DFT results

At the r²SCAN level, Ar at a vacancy trap site in ruthenium in P6₃/mmc, No. 194 (Ar next to 12 Ru, including the vacancy's formation, Ar taken from Ar gas) (remark: not checked against measurements) shows a solution energy E_sol excluding zero-point energy of 8.88 eV and a zero-point-corrected energy of solution ΔE_sol of 8.90 eV.

According to HSE06 on r2SCAN geometries, an H atom (of a hydroxyl; nearest O at 0.997 and 1.76 Å; its O has Ga at 1.93 Å (which has 4 O), Ga at 2.03 Å (5 O), In at 2.46 Å (6 O)) at interstitial H (charge +1; as a hydroxyl; nearest metals Ga at 2.5 Å, In at 2.6 Å, Ga at 2.6 Å, Ga at 2.7 Å and In at 2.8 Å) in indium gallium oxide (amorphous, 1 In per 5 Ga) (remark: such values missed their lab check, which had only other elements; a learned potential made the glass) has a C_Q(²H) of 0.201 MHz and an EFG asymmetry parameter η of 0.11.

According to LDA, a coherent, periodic (111) multilayer of perovskite-phase CaTiO₃ and CaHfO₃ (2 and 2 cation planes in turn, stress-free, space group Pc, pseudocubic axes a ≤ b ≤ c, single domain at 0 K and fixed strain) (remark: the same calculation in r2SCAN+rVV10 missed its lab check; r2SCAN+rVV10 overestimates undoped CaTiO3's permittivity) has a mean static relative permittivity of 57.4, a static εr normal to the layers of 50.6, a static relative permittivity along the a axis of 63.8, a static dielectric constant along b of 54.2 and a c-axis static dielectric constant of 54.2.

At the r2SCAN+rVV10 level, O vacancy near the amorphous HfO₂/amorphous SiO₂ interface (0.6 Å into the amorphous HfO2 from interface 2, total charge 0, reaction: the O vacancy + H2 → 2 H on its cations) (remark: one path at one site in one model; not checked against measurements) shows an Ea,fwd of 0.36 eV, a reverse barrier of 2.04 eV and a ΔE_rxn of -1.67 eV.

At the HSE06-D3(BJ)//r2SCAN+rVV10 level, the reaction NH3(g) + H* → NH2* + H2(g) (exchange with a surface group; the two bonds swap partners) at a surface Si atom on 2 × 1 H-covered (001) surface of cubic 3C-SiC (1.52 nm² cell) (remark: not checked against measurements) shows an E_ads of the unreacted molecule (negative = bound) of -0.23 eV, a net reaction energy including product desorption, from separated reactants to separated products of -0.29 eV, an energy change from separated reactants to products still adsorbed on the surface of -0.35 eV and a desorption energy of the gaseous product of 0.07 eV.

According to rev-vdW-DF2, RuCl₄(ads) → RuCl₃(ads) + Cl(ads) on RuAl(100) (Al termination, H precoverage 16.7 nm⁻²) (1.07 nm² cell) (remark: the layer rearranges into a higher form than its reference, and a lower one may exist) has a TS Ru···Cl distance (bond cleavage) of 3.11 angstrom, a magnitude of the imaginary frequency at the transition state in the rigid-slab approximation of 125 cm-1, a net Bader charge on the adsorbate in the activated complex of -2.70 e and an E_ZPE(TS) − E_ZPE(IS) of -0.01 eV.

According to r²SCAN, the polar Pca2₁ phase of Hf₀.₇₅Zr₀.₂₅O₂ with 3.12 cat.% Ca and compensating vacancies on 1.56% of O sites (stress-free, one quasi-random Hf23Zr8CaO63 cell) (remark: not checked against measurements) has a direction-averaged optical permittivity of 4.73.

At the r2SCAN on r2SCAN+rVV10 geometries level, intact adsorbed SiF4 on a-HfO₂ (6.7 F/nm²) (coverage 0.84 per nm²) (remark: one small patch, and a learned potential made the glass; the surface is metastable, as it has a lower form; a bond of the surface opens) shows an E_vac(with adsorbate) − E_vac(without adsorbate) of 0.62 eV.

At the HSE06 on r2SCAN geometries level, an In atom (bonded to 6 O; to 5 O without the defect; 2.85 Å from the defect) at interstitial H (charge -1; as a hydroxyl; nearest metals Ga at 2.5 Å, Ga at 2.6 Å, In at 2.8 Å, In at 3.0 Å and In at 3.1 Å) in indium gallium oxide (amorphous, 1 In per 2 Ga) (remark: such values missed their lab check, which had only other elements; a learned potential made the glass; metals trap two of the electrons, and in HSE06 such forms are almost never as stable as charge +1; includes a lasting rearrangement of the glass) shows an indium-115 quadrupolar coupling C_Q of 201 MHz.

At the r²SCAN level, Zn on Y's site next to a vacancy of Y in cubic Y2O3 in Ia-3 (in the lowest form on its migration path) (remark: the pair may not be bound; a rival form or path lies close; an unsure charge correction; not checked against measurements) shows a defect relaxation volume in charge state -4 at EF = E_VBM of 12.6 Å^3 and a relaxation volume for q = -4, EF at the CBM of -4.8 Å^3.

At the HSE06 on r2SCAN geometries level, Sn-doped cubic SrTiO₃ (Pm-3m) with 6.25% of the Ti sites substituted (1.0×10²¹ cm⁻³) (periodic array of neutral dopants, at the undoped r2SCAN lattice, no spin-orbit coupling) (remark: not checked against measurements) shows a calculated EC − EV of the undoped host of 3.306 eV.

At the r²SCAN level, titanium dioxide in I4₁/amd, No. 141 (anatase structure, in shear on (001) along [010], other stresses relaxed) shows a strain along the plane normal under 1.4% shear of 0.0 %, a strain along the plane normal under 3.5% shear of 0.1 %, a strain along the plane normal under 7% shear of 0.4 %, a strain along the plane normal under 10.5% shear of 1.2 %, a strain along the plane normal under 14% shear of 2.6 % and a strain along the plane normal under 17.5% shear of 4.2 %.

At the rev-vdW-DF2 level, the reaction Ta(CH3)3Cl2* → Ta(CH3)2Cl2* + CH3* on Si-terminated TaSi2(10-12) precovered with 13.8 H per nm² (1.53 nm² cell) (remark: this method missed its lab check on clean surfaces' barriers; the surface itself rearranges; it binds differently on the clean surface) shows a change in transition-state energy from the clean surface, with both energies relative to the gas of 1.29 eV.

According to HISS, Al on Si's site next to interstitial H in beta-Si3N4 in P63/m (net spin 0 μB at charge 0 and 1 μB at charge -1, in a metastable form at charge -1) (remark: one charge is never the lowest (negative U); such values missed their lab check) has an energy released on relaxing charge state 0 from the equilibrium geometry of charge state -1 to its own of 1.99 eV, a Huang–Rhys factor in charge state 0, starting from the geometry of charge state -1 of 31, a 1D effective phonon energy ħΩ, charge 0, 0/-1 CCD of 60 meV, a 1D effective phonon energy ħΩ, charge -1, 0/-1 CCD of 54 meV and a luminescence band width at 0 K for capture of a hole by the defect with charge -1 of 0.90 eV.

According to transition-state theory on r2SCAN+rVV10, the reaction O-GaEt2* + H2O → O-GaEt(OH)* + C2H6 (co-reactant's ligand exchange; following O-H* + GaEt3 → O-GaEt2* + C2H6; the grafted Ga is bonded to one O and one OH of the surface) on hydroxylated rutile SnO2(110), with 4.7 terminal OH and 4.7 bridging OH per nm² (1.29 nm² cell) (remark: this method missed its lab check on barriers; sensitive to the slab's thickness) has a log₁₀ of the first-order rate constant for reaction from the adsorbed state, in s⁻¹, at 300 °C of 2.6 and a log₁₀ of the first-order rate constant for reaction from the adsorbed state, in s⁻¹, at 400 °C of 4.0.

At the rev-vdW-DF2 level, the band of the bend of OH bonded to two Al and Ru (the 2nd highest in wavenumber of 3 such; one mode per cell) at the reacting site after the step O-H* + RuCp2 → O-Ru(C5H5)* + CpH on hydroxylated α-Al2O3(0001), with 15.3 bridging OH per nm² (1.4 nm² cell) (remark: such values missed their lab check in r2SCAN+rVV10; the product may have lower forms) shows a harmonic vibrational frequency of 1031 cm-1.

According to LDA, an uncharged 180° domain wall in an SnS-type monolayer of GeSe (at +4% strain along the armchair axis with the other axis held, started on a row with an upper metal, two walls per 6 cells) (remark: not checked against measurements; the wall may be at a saddle, and functionals differ widely) has a domain-wall energy per unit length (negative when stripes are favoured) of 57.02 meV/Å and a polar displacement ratio u_max/u0 (peak between walls over uniform layer) of 0.81.

According to LC-ωPBE-D3(BJ)/SMD//B3LYP-D4, the reaction SiH(SiH₃)F-SiH₃ + NH₂O⁻ (Si-Si cleavage, aqueous, Si cluster model) (3 further explicit waters, etchant at 1 mol/L, associative path) (remark: this method missed its lab check) has a Gibbs energy of activation at 25 °C taken as the largest increase from the reactants or any preceding minimum of 73.5 kJ/mol and a base-10 logarithm of the per-bond Eyring rate in s⁻¹ at 25 °C and an etchant concentration of 1 mol L⁻¹ of -0.1.

According to RPBE, In at the Σ9 (114)[1-10] symmetric tilt grain boundary in fcc Cu (one solute atom per 1.08 nm²) (remark: only its sign in r2SCAN was checked against measurements) has an effect of solute on work of separation, per solute atom, Rice-Wang (positive = cohesion-enhancing, negative = embrittling), without solute rearrangement to other surface sites of -0.42 eV.

According to r²SCAN, a Ga vacancy with added 3 H near the interface of Al2SiO5 on GaN(0001) (3.5 Å into the GaN from interface 1, the Ga face, (0001), of GaN against Al2SiO5) (remark: one site in one model; one charge is only metastable; includes a wider rearrangement of the stack; an unsure charge correction; its depth differs with its charge; the same calculation in HSE06 missed its lab check) has a trap energy ET − EV for the +2/+1 transition, with respect to the GaN valence band of -1.52 eV.

At the rev-vdW-DF2//r2SCAN+rVV10 level, the reaction Sn* + 4 F* + N2H4(g) → Sn vacancy + SnF4(N2H4)(g) at a top Sn atom (originally bonded to 6 F) on (001) SnF₄ (1.65 nm² cell) (remark: not checked against measurements) shows a ΔE_rxn per atom removed (overall reaction) of 1.99 eV.

At the r2SCAN+rVV10 level, antipolar orthorhombic (Pbca) ZrO2 with In on 6.25% of the cation sites and compensating vacancies on 1.56% of the O sites (clamped to the polar phase's (111) plane at -2% biaxial strain, in its own lowest orientation, one quasi-random Zr30In2O63 cell) shows an ECN of In of 6.3, a mean bond length around In of 2.172 angstrom, an ECN of Zr of 6.7, a mean bond length around Zr of 2.134 angstrom, an ECN of O of 3.4 and a mean bond length around O of 2.134 angstrom.

According to r²SCAN, an O atom (bonded to 3 Ga; 2.56 Å from the defect) at an O vacancy holding one H (charge +1; as H on metal; the missing O was bonded to 1 In, 1 Ga and 1 Zn; nearest metals Ga at 2.1 Å, Zn at 2.1 Å, In at 2.7 Å, Ga at 2.7 Å and Zn at 3.1 Å) in a-In–Ga–Zn–O with cation ratio In:Ga:Zn = 1:4:1 (remark: not checked against measurements; a learned potential made the glass; without the cell's charged background, about 0.2 eV higher per unit of positive charge; with the core hole its sign may differ) has an O 1s XPS binding energy shift (initial-state approximation) referenced to the mean of all O sites in the defect-free film of -0.03 eV and an initial-state O 1s core-level binding energy shift relative to the same atom in the defect-free structure of 0.00 eV.

According to LDA, vacancy-compensated K-doped HfO₂ in the antipolar Pbca structure, 6.25% K on cation sites, 4.69% V_O on O sites (stress-free, one quasi-random Hf30K2O61 cell) (remark: not checked against measurements) has a pseudocubic lattice parameter, shortest axis of 4.937 angstrom, an intermediate pseudo-cubic cell parameter of 5.063 angstrom and a longest pseudocubic lattice parameter of 5.192 angstrom.